* trigonal ordered InP0.5As0.5 (space group P3m1, No. 156): r2SCAN+D3(BJ) (remark: doubtful: it includes the strain energy of another functional's geometry) heat of formation -0.35 eV per atom